GaP, phosphorus–gallium divacancy (v_P–v_Ga), charge -3, spin 1/2, about Cs symmetry, nucleus: P with 4 Ga at 2.35 to 2.41 Å, 2.41 Å from the atom with the most spin by hybrid DFT (HSE06) (remark: the isotropic part lacks core polarization) => weakest principal phosphorus-31 hyperfine coupling 134 MHz, ³¹P principal hyperfine coupling constant (intermediate in magnitude) 137 MHz, ³¹P A-tensor principal component of greatest magnitude 179 MHz
beta-Ga2O3 [C2/m], phosphorus substitutional on oxygen (P_O), charge 0, spin 1/2, on the O site with 3 Ga at a mean 1.91 Å, about Cs symmetry, nucleus: P with 3 Ga at 2.20 to 2.28 Å, part of the defect and with the most spin by hybrid DFT (HSE06) (remark: this charge is never the stable one; the isotropic part lacks core polarization) => weakest principal phosphorus-31 hyperfine coupling 117 MHz, ³¹P principal hyperfine coupling constant (intermediate in magnitude) 118 MHz, ³¹P A-tensor principal component of greatest magnitude 860 MHz
wurtzite GaN [P63mc], P on N's site next to a vacancy of N, charge 0, spin 1/2, about Cs symmetry, nucleus: P with 4 Ga at 2.21 to 2.26 Å, part of the defect, 3.57 Å from the atom with the most spin by hybrid DFT (HSE06) (remark: the isotropic part lacks core polarization) => weakest principal phosphorus-31 hyperfine coupling -19.3 MHz, ³¹P principal hyperfine coupling constant (intermediate in magnitude) -19.8 MHz, ³¹P A-tensor principal component of greatest magnitude -24.2 MHz
beta-Si3N4, vacancy-phosphorus pair (v_N–P_Si), charge -1, spin 1/2, on the N site with 3 Si at a mean 1.74 Å, about C1 symmetry, nucleus: P with 3 N at 1.74 to 1.78 Å, part of the defect and with the most spin by hybrid DFT (HSE06) (remark: this charge is never the stable one; the isotropic part lacks core polarization) => weakest principal phosphorus-31 hyperfine coupling -69.5 MHz, ³¹P principal hyperfine coupling constant (intermediate in magnitude) -211 MHz, ³¹P A-tensor principal component of greatest magnitude -229 MHz
monoclinic HfO2 [P21/c], P on Hf's site, charge 0, spin 1/2, about C1 symmetry, nucleus: P with 3 O at 1.57 to 1.59 Å, part of the defect and with the most spin by hybrid DFT (HSE06) (remark: this charge is never the stable one; the isotropic part lacks core polarization) => weakest principal phosphorus-31 hyperfine coupling 3204 MHz, ³¹P principal hyperfine coupling constant (intermediate in magnitude) 3208 MHz, ³¹P A-tensor principal component of greatest magnitude 3778 MHz
InP, missing phosphorus atom (v_P), charge +2, spin 1/2, about C3v symmetry, nucleus: P with 4 In at 2.51 to 2.59 Å, 2.51 Å from the atom with the most spin, mean of 6 alike by hybrid DFT (HSE06) (remark: this charge is never the stable one; the isotropic part lacks core polarization) => weakest principal phosphorus-31 hyperfine coupling 2.35 MHz, ³¹P principal hyperfine coupling constant (intermediate in magnitude) 3.45 MHz, ³¹P A-tensor principal component of greatest magnitude 17.1 MHz
zircon-type HfSiO4, phosphorus substitutional on silicon (P_Si), charge 0, spin 1/2, about C2 symmetry, nucleus: P with 4 O at 1.60 to 1.68 Å, part of the defect and with the most spin by hybrid DFT (HSE06) (remark: this charge is never the stable one; the isotropic part lacks core polarization) => weakest principal phosphorus-31 hyperfine coupling 2808 MHz, ³¹P principal hyperfine coupling constant (intermediate in magnitude) 2850 MHz, ³¹P A-tensor principal component of greatest magnitude 3218 MHz
low quartz (SiO2), phosphorus-magnesium pair (P_Si–Mg_Si), charge 0, spin 1/2, about C1 symmetry, nucleus: P with 4 O at 1.48 to 1.55 Å, part of the defect, 4.16 Å from the atom with the most spin by hybrid DFT (HSE06) (remark: HSE06, which gave the structure, may spread the hole too far; the isotropic part lacks core polarization) => weakest principal phosphorus-31 hyperfine coupling -0.45 MHz, ³¹P principal hyperfine coupling constant (intermediate in magnitude) 0.61 MHz, ³¹P A-tensor principal component of greatest magnitude -0.63 MHz
4H-SiC, phosphorus-oxygen pair (P_Si–O_C), 4H polytype, charge +2, spin 1/2, on the hexagonal site of C and the quasi-cubic site of Si, about Cs symmetry, nucleus: P with 3 C at 1.78 to 1.79 Å, part of the defect and with the most spin by hybrid DFT (HSE06) (remark: the isotropic part lacks core polarization) => weakest principal phosphorus-31 hyperfine coupling 651 MHz, ³¹P principal hyperfine coupling constant (intermediate in magnitude) 651 MHz, ³¹P A-tensor principal component of greatest magnitude 1310 MHz
corundum (Al2O3), phosphorus substitutional on aluminum (P_Al), charge -3, spin 1/2, about C1 symmetry, nucleus: P with 2 O at 1.87 to 1.94 Å, part of the defect and with the most spin by hybrid DFT (HSE06) (remark: this charge is never the stable one; the isotropic part lacks core polarization) => weakest principal phosphorus-31 hyperfine coupling -203 MHz, ³¹P principal hyperfine coupling constant (intermediate in magnitude) -207 MHz, ³¹P A-tensor principal component of greatest magnitude 580 MHz